Computed values

Formula; Space group; Case; Functional; Density of states within about 0.4 eV of the Fermi energy [states/eV per atom]
NbMoS2Se2; P-6m2, no. 187; -; GFN1-xTB (tight binding); 0.529
Nb5CN4; I4/m, no. 87; neutral N-site vacancy, 30-atom host supercell; r²SCAN; 0.372
Li4Au2GaP; Cm; -; GGA-PBE; 0.224
Ti2CN; P4/mmm, no. 123; -; GGA-PBE; 0.303